Q: What does rev-vdW-DF2 give for the reaction AlH(CH3)2* → AlH(CH3)* + CH3* on Al-terminated θ-CuAl2(001) precovered with 2.2 Me-amd per nm² (1.83 nm² cell, Me-amd: N,N'-dimethylacetamidinate) (remark: the layer has a lower arrangement that the search missed; the layer rearranges into a lower form than its reference)?
A: The Al-C distance in the transition state (breaking bond) is 2.79 Å, the magnitude of the transition state's imaginary frequency (rigid slab) is 68 cm-1 and the zero-point correction to the forward barrier is -0.02 eV.